cubic Li3Tl [Fm-3m, No. 225], under an applied pressure of 4.5 GPa by PBEsol → electronic density of states near the Fermi level (within about 0.2 eV) 0.348 states/eV per atom, average Fermi velocity 9.141 10⁵ m/s
rhombohedral InGaMgO4 [R3m, No. 160] by GW (G0W0 from r2SCAN) → calculated energy band gap 3.91 eV
cubic In4SbAs3 [Pm-3m, No. 221] by HISS (remark: doubtful: the k-mesh, or the interpolation on it, may be too coarse) → electronic density of states near the Fermi level (within about 0.2 eV) 0.350 states/eV per atom
perovskite LaLuO3, +1% isotropic strain within the (001) plane by r²SCAN → lowest zone-center optical phonon frequency (negative if imaginary) 76.61 1/cm, one-third of the trace of the high-frequency dielectric tensor 4.345, mean long-wavelength refractive index 2.084
rhombohedral CaAsS3 [R-3, No. 148] by LDA → mean atomic volume 23.0 Å³ per atom
monoclinic Cd2Zn3O5 [Cm, No. 8], uniaxial strain ∥ [100]: +1.2% by r²SCAN → lowest zone-center optical phonon frequency (negative if imaginary) 57.02 1/cm
monoclinic Ti2SiGe [Pm, No. 6] by r²SCAN → mean atomic volume 15.3 Å³ per atom
rhombohedral Sc2IrNi3 [R-3m, No. 166] by PBEsol → electronic density of states near the Fermi level (within about 0.2 eV) 0.949 states/eV per atom, VRH shear modulus G 73.53 GPa, VRH Young's modulus 194.2 GPa, second-order elastic constant C11 279.7 GPa, second-order elastic constant C12 133.4 GPa, second-order elastic constant C13 121.9 GPa
orthorhombic ZrTiAu [Imma, No. 74] by r²SCAN → electronic density of states near the Fermi level (within about 0.2 eV) 1.244 states/eV per atom, orientationally averaged unscreened plasma frequency 3.543 eV, ρ0λ averaged over transport directions 10.89 10⁻¹⁶ Ω m²
wurtzite ZnS by M06-2X → calculated energy band gap 6.17 eV; vs experiment: band gap = 3.91 eV (2H, 2 K, gap at Gamma)
MgSnP2 [I-42d] by PET-OMAD-S (machine-learned potential) → mean atomic volume 24.8 Å³ per atom
rhombohedral LiFeF6 [R-3, No. 148], in the unit cell of LiOsF6 by HSE06 → total magnetic moment per atom 0.38 μB per atom
monoclinic In2Ga4AsP3Sb2 [C2, No. 5] by LDA → mean atomic volume 24.4 Å³ per atom
trigonal Fe7Al2 [P-3m1, No. 164], under an applied pressure of 6 GPa by CHGNet 0.3.0 (machine-learned potential) → mean atomic volume 11.2 Å³ per atom
Y4AlGaN6 [C2/m] by r²SCAN → electron band mass 0.35 m₀
rhombohedral Pb3SnSe3Te [R3m, No. 160] by MACE-MPA-0 (machine-learned potential) → bulk modulus B 42 GPa